With r2SCAN+rVV10 shifted to the HSE06 gap, we obtain for Na3LaU2Te6 (sodium lanthanum uranium telluride) (space group C2/m) a zero-frequency electronic refractive index of 2.73, a high-frequency dielectric constant of 7.47, a 589 nm refractive index of 2.53, a long-wavelength birefringence of 0.435, a double refraction for 589 nm light of 0.080 and a direct absorption edge (α = 1 μm⁻¹) of 1.28 eV.
Calculations on LiPb2PaS5 (lithium lead protactinium sulfide) (space group Cmc21) with r2SCAN+rVV10 yield an average net Bader charge per Li atom of 0.88 e, an average net Bader charge per Pb atom of 1.10 e, an average net Bader charge per Pa atom of 2.32 e and an average net Bader charge per S atom of -1.08 e.
Calculations on Bi5Al3Br12 (bismuth aluminum bromide) (space group R-3c) with r2SCAN+rVV10 yield a Br 4p-band center vs. VBM (occupied states) of -1.92 eV.
Calculations on Hg2SnBr8 (mercury tin bromide) (space group C2/m) with r2SCAN+rVV10 yield a volume of 32.9 Å³/atom.
As measured, SrRuO3 (orthorhombic perovskite, Pnma) has a saturation moment per atom of 0.28 μB. With r²SCAN, we obtain for SRO (SrRuO3) (space group P21/m) a net spin moment of 0.00 μB/atom.
With r²SCAN, we obtain for Ti3O5(SeO3) (space group P1) an average Bader volume of Ti of 7.5 Å^3, an average Bader volume of Se of 14.1 Å^3 and an average Bader volume of O of 14.8 Å^3.
Calculations on CuCo3(PO4)4 (space group Pm) with HSE yield a computed Eg^dir of 1.71 eV.
With r²SCAN, we obtain for Cr6C2N (space group P-31m) a fractional change in magnetic moment per fractional change in volume of 2.88 and a bulk modulus of elasticity of 161 GPa.
Calculations on Mn2Co5SiB2 (space group P4/mbm) with r²SCAN yield a 2p orbital population per B atom (occupied states) of 2.7 and a boron 2p band centre (filled states only, Fermi level at zero) of -4.62 eV.
Calculations on V3IrPt2 (space group P4/mmm) with r²SCAN yield a shear modulus G of 135 GPa, an E of 340 GPa, a negative ratio of transverse to axial strain of 0.26, a ρ of 14.5 g cm⁻³, a bulk modulus of elasticity of 235 GPa and a universal anisotropy index A^U of 0.75.
Calculations on spinel MnSc2S4 with r²SCAN yield an average net Bader charge per Mn atom of 1.28 e, an average net Bader charge per Sc atom of 1.89 e and an average net Bader charge per S atom of -1.27 e.
Calculations on Rb3SmY2Se6 (space group C2/m) with HSE (remark: 4f levels left out) yield a computed Eg^dir of 3.21 eV.
With r2SCAN+rVV10, we obtain for WSe4At (space group P-1) a Se–Se nearest-neighbor distance of 2.36 Å, a closest W–Se contact distance of 2.54 Å and a closest Se–At contact distance of 2.95 Å.
With r2SCAN+U, we obtain for Sr3TiV2O9 (strontium titanium vanadium oxide) (space group C2) a me* along b of 0.55 m0, a me* at 20° from [101] of 0.96 m0 and a conduction-band effective mass along the [10−1] axis of 41 m0.
Calculations on La8Co2S (lanthanum cobalt sulfide) (space group C2/m) with r²SCAN yield a volume of 30.9 Å³/atom.
With r²SCAN, we obtain for CsLiBeH4 (cesium lithium beryllium hydride) (space group P21/m) a volume of 15.3 Å³/atom.
Calculations on Sr4YbF10 (space group I4/mmm) with r²SCAN yield a Sr-4d N(EF) per eV per Sr atom of 0.001, an Yb-5d N(EF) per eV per Yb atom of 0.001, an Yb-4f N(EF) per eV per Yb atom of 2.04 and a F-2p N(EF) per eV per F atom of 0.001.
With HSE, we obtain for Sr4As2Te (space group Fd-3m) a computed E_gap of 1.87 eV.
Calculations on Ag5VS4Br2 (space group Amm2) with r²SCAN yield a volume of 22.6 Å³/atom.
With r²SCAN, we obtain for Tm4N2S3 (space group C2/m) a closest Tm–N contact distance of 2.11 Å and a closest Tm–S contact distance of 2.67 Å.
Calculations on C22H28N2O2S2 (space group C2) with HSE yield a computed Eg^dir of 4.35 eV and a computed SOC-corrected band gap of 4.22 eV.
Calculations on LaMgNiCd (space group Cmc21) with r²SCAN yield a D(EF) of 0.53 per eV per atom.
Calculations on GaRhMoO6 (gallium rhodium molybdenum oxide) (space group P42nm) with r²SCAN yield an E_hull of 43 meV/atom, an atomization energy per atom of 5.15 eV/atom and a ρ of 6.39 g cm⁻³.
With r2SCAN+U, we obtain for MnP2O7 (space group P21) a closest P–O contact distance of 1.51 Å and a closest Mn–O contact distance of 1.87 Å.